At the r2SCAN level, Na at the Li position (Na$_\text{Li}$) in ferroelectric LiNbO$_{3}$ (R3c, rhombohedral) (remark: this charge state isn't settled) shows a Na site-projected magnetic moment inside the PAW augmentation sphere, defect charge +3 of 0.00 μ_B.